[r2SCAN-D4//ωB97X-D3(BJ)] the gas-phase ligand exchange MoCp2Cl2 + Al(CH3)3 → Mo(CH3)Cp2Cl + Al(CH3)2Cl (remark: not checked against measurements; spin-contaminated; a far lower saddle may exist): enthalpy barrier at 298 K with respect to the free reactants on the singlet potential energy surface = 17.6 kJ mol⁻¹
[ωB97M-V//ωB97X-D3(BJ)] oxidative addition RhH(CO)3(g) + Si2H6(g) → RhH(SiH3)2(CO)3(g) (remark: this method missed its lab check on activation energies): enthalpy barrier at 298 K with respect to the free reactants on the singlet potential energy surface = 17.1 kJ mol⁻¹